Computed values

At the r2SCAN+rVV10 level, a N interstitial (N_i) in As2Se3 (space group C2/m) (remark: this charge state isn't settled) shows a Bader charge on N for defect charge state q = +3 of -1.22 e, a Bader charge on N for defect charge state q = 0 of -1.30 e and a Bader charge on N for defect charge state q = -1 of -1.32 e. At the r2SCAN+rVV10 level, a N interstitial (N_i) in InSb shows a Bader charge on N for defect charge state q = +1 of -1.40 e and a Bader charge on N for defect charge state q = 0 of -1.41 e. According to HSE06, interstitial nitrogen in an m-HfO2(010) stack contacted on both sides by TiN(001) electrodes, with an O excess of 7.5 nm⁻² (in the electrode's outer plane at interface 1, 9.4×10¹³ per cm²) (remark: one site in one model) has a charge state of the N atom by Bader charge partitioning of -1.01 e. According to PBEsol, interstitial N in a stack of amorphous SiO2 between Mo(110) electrodes with 1.8 more O per nm² (in the electrode's outer plane at interface 1, 8.9×10¹³ per cm²) (remark: one site in one model) has a charge state of the N atom by Bader charge partitioning of -1.34 e. According to r²SCAN, interstitial N in ZrO2 (space group Pca21) has a Bader charge on N for defect charge state q = +3 of 0.33 e, a Bader charge on N for defect charge state q = +1 of -0.22 e, a Bader charge on N for defect charge state q = 0 of -0.52 e, a Bader charge on N for defect charge state q = -1 of -0.89 e and a Bader charge on N for defect charge state q = -3 of -1.56 e. At the r²SCAN level, N on P's site in zinc-blende AlP (space group F-43m) shows a Bader charge on N for defect charge state q = 0 of -2.43 e. According to r2SCAN+rVV10, interstitial N in GeAsSe (space group Pnna) has a Bader charge on N for defect charge state q = +1 of -1.46 e, a Bader charge on N for defect charge state q = 0 of -1.51 e and a Bader charge on N for defect charge state q = -1 of -1.48 e. According to r²SCAN, substitutional N on the C site (N_C) in B4C (space group Cm) (on the 2a site with 4 B neighbours at a mean 1.56 Å) has a Bader charge on N for defect charge state q = +1 of -2.33 e and a Bader charge on N for defect charge state q = -1 of -2.30 e. At the r²SCAN level, a N interstitial (N_i) in tausonite (SrTiO3) (remark: this charge state isn't settled) shows a Bader charge on N for defect charge state q = +3 of 0.42 e, a Bader charge on N for defect charge state q = +2 of 0.13 e, a Bader charge on N for defect charge state q = 0 of -0.47 e and a Bader charge on N for defect charge state q = -1 of -0.82 e. According to LAK, N on O's site in a stack of orthorhombic Hf0.5Zr0.5O2 between W(001) electrodes with 6.0 more O per nm² (in the electrode's outer plane at interface 1, at a site bonded to 1 W + 2 Zr, 7.5×10¹³ per cm²) (remark: one site in one model; the defect moves or rebonds away from this site; includes another atom's leaving its site) has a charge state of the N atom by Bader charge partitioning of -1.58 e. At the r²SCAN level, a N interstitial (N_i) in ordered PbZr0.5Ti0.5O3 (space group R3m) shows a Bader charge on N for defect charge state q = +3 of 0.40 e, a Bader charge on N for defect charge state q = 0 of -0.52 e and a Bader charge on N for defect charge state q = -1 of -0.85 e. According to r2SCAN+rVV10, a N interstitial (N_i) in 2H-MoSe2 has a Bader charge on N for defect charge state q = +1 of -1.26 e, a Bader charge on N for defect charge state q = 0 of -1.27 e and a Bader charge on N for defect charge state q = -1 of -1.27 e. At the r²SCAN level, a N interstitial (N_i) in corundum (Al2O3) shows a Bader charge on N for defect charge state q = +3 of 0.36 e, a Bader charge on N for defect charge state q = +1 of -0.45 e, a Bader charge on N for defect charge state q = 0 of -0.84 e and a Bader charge on N for defect charge state q = -1 of -1.44 e. At the r²SCAN level, a N interstitial (N_i) in monoclinic HfO2 shows a Bader charge on N for defect charge state q = +3 of 0.48 e, a Bader charge on N for defect charge state q = +2 of 0.19 e, a Bader charge on N for defect charge state q = +1 of -0.19 e, a Bader charge on N for defect charge state q = 0 of -0.56 e and a Bader charge on N for defect charge state q = -1 of -0.95 e.